crystal, symmetry, functional, calculated energy band gap [eV]
Mg3Cd3Se2Te4, Cm, DFT-HSE06, 2.23